DFT results

Within PBEsol, Re2GaC (R3m, #160) is found to have a cell volume per atom of 12.3 Å3/atom. Within AM05, CsRb3H4Se4 (P1, #1) is found to have a cell volume per atom of 31.3 Å3/atom.